Simulation summary

We ran DFT (r2SCAN) on BeS5Zn4 (I-4m2) (same cell size and shape as BeZn4Se5) and found that its average nearest-neighbor distance is 2.398 angstrom and its mean S-site bond distance (CN = 4) is 2.413 angstrom.
When MoS6TaZr (P3m1) is calculated with rVV10 (remark: without LO-TO splitting), the highest optical phonon frequency at Γ is 402 1/cm.
We ran hybrid DFT (HSE06) on K2PdS2 (Cmc21) and found that its volume is 25.1 Å³ per atom.
We ran DFT (PBEsol) on Sc2Pd2LiAu (Amm2) and found that its Debye temperature from elastic constants is 260.5 K.
When ordered Hf0.25Zr0.75C (Cm) (same cell size and shape as HfZr3B4) is calculated with SG4, the near-Fermi-level density of states (DOS, window half-width ≈ 0.2 eV) is 0.198 states/eV per atom.
When CsKS (R-3m) is calculated with DFT (r2SCAN), the static εr is 6.4.
When Cu2HgPbSe2Te2 (Fmm2) is calculated with DFT-LDA, the near-Fermi-level density of states (DOS, window half-width ≈ 0.2 eV) is 0.245 states/eV per atom.
When Ca2InGaN2 (P4mm) (at 9 GPa) is calculated with PET-OMat-S (machine-learned potential) (remark: without LO-TO splitting), the highest optical phonon frequency at Γ is 709 1/cm.
When AgLuSn (P63mc) is calculated with r²SCAN+SOC, the near-Fermi-level density of states (DOS, window half-width ≈ 0.2 eV) is 0.138 states/eV per atom.
We ran mBEEF on CMn2 (P-3m1) (on the lattice of CV2) and found that its total magnetic moment per atom is 1.80 μB per atom.
When H3K2Rb (Immm) is calculated with DFT (PBEsol), the min. optical phonon freq. at Γ (imag. as negative) is -274.7 1/cm.
We ran DFT (r2SCAN) on CTi3Zn (P63/mmc) and found that its formation energy is -0.49 eV per atom.